* amorphous InGaZnO_x (In/Ga/Zn molar ratio 1/1/2), In atom (neighbours O at 2.07, 2.08, 2.14 and 2.15 Å; nearest metal In at 3.00 Å; 2.8 Å from the defect) at an O vacancy holding one H (charge 0; as H on metal; the missing O was bonded to 3 In and 1 Zn; nearest metals Zn at 1.9 Å, In at 2.2 Å, In at 2.8 Å, In at 3.4 Å and Zn at 3.8 Å): HSE06 on r2SCAN geometries (remark: not checked against measurements; a learned potential made the glass; this method's Ga and In couplings were 30 to 70% too small in two measured radicals; the isotropic part lacks core polarization; this form is never the stable one in HSE06) isotropic hyperfine constant A$_{iso}$ of ¹¹⁵In 281 MHz, weakest principal hyperfine coupling to the indium-115 nucleus 248 MHz, second-strongest principal hyperfine coupling to the indium-115 nucleus 249 MHz, principal hyperfine parameter A$_{ii}$ of ¹¹⁵In (largest in magnitude) 345 MHz
* amorphous InGaZnO_x (In/Ga/Zn molar ratio 2/3/1), In atom (neighbours O at 2.08, 2.20, 2.25, 2.32, 2.33 and 2.34 Å; nearest metal Ga at 3.04 Å; 4.57 Å from the defect) at an O vacancy (charge +1; the missing O was bonded to 2 In and 2 Ga; nearest metals Ga at 1.9 Å, In at 2.3 Å, Ga at 2.5 Å, In at 2.8 Å and In at 3.6 Å): LAK on r2SCAN geometries (remark: not checked against measurements; a learned potential made the glass; it may ionize in a larger cell; the isotropic part lacks core polarization; this form is never the stable one in HSE06) isotropic hyperfine constant A$_{iso}$ of ¹¹⁵In 55.2 MHz, weakest principal hyperfine coupling to the indium-115 nucleus 54.4 MHz, second-strongest principal hyperfine coupling to the indium-115 nucleus 54.4 MHz, principal hyperfine parameter A$_{ii}$ of ¹¹⁵In (largest in magnitude) 56.7 MHz
* InGaZnO$_{4}$ in a low-density amorphous state at 5.24 g/cm³, In atom (neighbours O at 2.09, 2.12, 2.12, 2.29 and 2.34 Å; nearest metal Zn at 3.10 Å; 2.35 Å from the defect) at an O vacancy (charge +1; the missing O was bonded to 2 In, 1 Ga and 1 Zn; nearest metals Ga at 1.8 Å, Zn at 2.3 Å, In at 2.4 Å, In at 3.1 Å and Ga at 3.7 Å): HSE06 on r2SCAN geometries (remark: not checked against measurements; a learned potential made the glass; this method's Ga and In couplings were 30 to 70% too small in two measured radicals; the isotropic part lacks core polarization; this form is never the stable one in HSE06) isotropic hyperfine constant A$_{iso}$ of ¹¹⁵In 209 MHz, weakest principal hyperfine coupling to the indium-115 nucleus 203 MHz, second-strongest principal hyperfine coupling to the indium-115 nucleus 206 MHz, principal hyperfine parameter A$_{ii}$ of ¹¹⁵In (largest in magnitude) 219 MHz
* amorphous ternary oxide containing indium and zinc in a mole ratio of 1 to 2, In atom (neighbours O at 2.07, 2.09, 2.15, 2.34 and 2.36 Å; H at 2.18 Å; nearest metal Zn at 3.11 Å; 2.18 Å from the defect) at interstitial H (charge 0; as H on metal; nearest metals Zn at 1.8 Å, Zn at 2.0 Å, In at 2.2 Å, Zn at 3.1 Å and Zn at 3.1 Å): LAK on r2SCAN geometries (remark: a learned potential made the glass; the structure isn't a minimum in HSE06; the isotropic part lacks core polarization; this form is never the stable one in HSE06) isotropic hyperfine constant A$_{iso}$ of ¹¹⁵In -154 MHz, weakest principal hyperfine coupling to the indium-115 nucleus -145 MHz, second-strongest principal hyperfine coupling to the indium-115 nucleus -157 MHz, principal hyperfine parameter A$_{ii}$ of ¹¹⁵In (largest in magnitude) -160 MHz